First-principles data

1. V4TiZr (I-4m2): r2SCAN orbital-resolved DOS at EF for Zr 4d (eV⁻¹ per Zr atom) 1.08, orbital-resolved DOS at EF for Ti 3d (eV⁻¹ per Ti atom) 1.92, orbital-resolved DOS at EF for V 3d (eV⁻¹ per V atom) 1.34
2. Heusler AlTiPd2: r2SCAN orbital-resolved DOS at EF for Pd 4d (eV⁻¹ per Pd atom) 0.41, orbital-resolved DOS at EF for Ti 3d (eV⁻¹ per Ti atom) 1.77, orbital-resolved DOS at EF for Al 3p (eV⁻¹ per Al atom) 0.44